r²SCAN gives bismuth sesquioxide [I4/m] (treated as non-magnetic) a formation energy of -1.08 eV/atom. Experiment gives Bi2O3 (monoclinic, P21/c) a formation enthalpy of -574 kJ/mol (298 K).

r2SCAN+rVV10 predicts that VSb2Se7 [P-1] has a formation energy of -0.39 eV/atom.

HSE predicts that the calcium scandium oxide Ca₃Sc₂O₆ [R3̄c] has a formation energy of -3.22 eV/atom.

r²SCAN predicts that the tin iridium oxide SnIrO₄ [Cmmm] has a formation energy of -1.31 eV/atom.